Simulation summary

Task: estimate the r2SCAN result for TiPdPb (F-43m).
Answer: mean electron mass 0.92 m_e

Task: estimate the r2SCAN result for AuAg (P-3m1).
Answer: lattice constant a 2.892 Å, lattice constant c 9.637 Å, density 14.51 g/cm³ and mean distance to the nearest neighbour 2.891 Å

Q: What does HSE06 give for Hg₄STe₂Se (Cm) (remark: doubtful: it includes the strain energy of another functional's geometry)?
A: The energy of mixing from Hg4SSe3 and Hg4STe3 in the Cm structure is 6.619 meV/atom.

Q: What does MS-PBEl give for V2NAs (P63/mmc)?
A: The volume is 12 Å³/atom.

Task: estimate the MACE-MPA-0 (machine-learned potential) result for Mg2Hf4CN (P-3m1).
Answer: elastic constant C44 23.59 GPa, Poisson's ratio (Hill average) 0.346, longitudinal speed of sound in a polycrystal 3.701 km/s, transverse speed of sound in a polycrystal 1.794 km/s and elastic Debye temperature 231.0 K

Task: estimate the HSE06 result for MgZn4Se2Te3 (R3m).
Answer: lattice constant a 4.255 Å, lattice constant c 52.53 Å, density 4.999 g/cm³, mean distance to the nearest neighbour 2.570 Å, shortest distance from Mg to its first shell of neighbours 2.711 Å and longest distance from Mg to its first shell of neighbours 2.794 Å

Task: estimate the r2SCAN+D3(BJ) result for CaRe2O8 (P-3m1) (on the lattice of CaMn2O8).
Answer: theoretical band gap 4.4 eV

Task: estimate the PBEsol result for Sr₂Ag₂NiO₂Se₂ (I4/mmm).
Answer: transverse speed of sound in a polycrystal 2.231 km/s and elastic Debye temperature 286.6 K